DFT results

cadmium monoxide (CdO) (space group #186)
functional: r²SCAN
cell length a: 3.608 Å
c-axis lattice parameter: 11.57 Å
mass per unit volume: 6.540 g/cm³
average nearest-neighbour interatomic distance: 2.194 Å
measured: CdO (rock-salt, Fm-3m): density 8.15 g/cm³

CoCa<sub>2</sub>O<sub>3</sub> (space group #164)
functional: r2SCAN+rVV10
maximum atom-resolved spin moment: 2.648 Bohr magnetons

FeNbP (space group #216)
functional: PET-OMat-S+D3(BJ) (machine-learned potential)
G<sub>Hill</sub>: 112.8 GPa
E<sub>Hill</sub>: 287.3 GPa
elastic constant C<sub>11</sub>: 372.1 GPa
elastic constant C<sub>12</sub>: 131.4 GPa
elastic constant C<sub>44</sub>: 108.0 GPa
ν<sub>VRH</sub>: 0.274

PtPdLu<sub>2</sub>P<sub>2</sub> (space group #8)
functional: GGA-PBEsol
electronic density of states near the Fermi level (within about 0.4 eV): 0.377 states/eV per atom
maximum phonon frequency at Γ (simulation cell): 381.9 cm-1
enthalpy of mixing ΔH<sub>mix</sub> from the P-6m2 end members LuPtP and LuPdP: -0.006 meV atom⁻¹

Al<sub>5</sub>Rh<sub>4</sub>Ni (space group #83)
functional: LDA
remark: doubtful: it includes the strain energy of another functional's geometry
ΔE<sub>f</sub>: -0.98 eV/atom

AlInMgTe<sub>4</sub> (space group #82)
functional: PET-OMat-S (machine-learned potential)
lowest optical phonon frequency at Γ (imaginary shown as negative): 52.01 cm-1

MgGe<sub>3</sub>S<sub>2</sub>Se<sub>2</sub> (space group #166)
functional: SOGGA
remark: doubtful
CBM effective mass: 0.18 m₀

ZnRb<sub>2</sub>I<sub>3</sub>Cl (space group #71)
functional: LDA
remark: doubtful
hole effective mass (harmonic mean over directions): 1.746 m₀